According to TM, eta-Mn3N2 (space group I4/mmm) has a magnetic moment per atom of 0.0 Bohr magnetons per atom.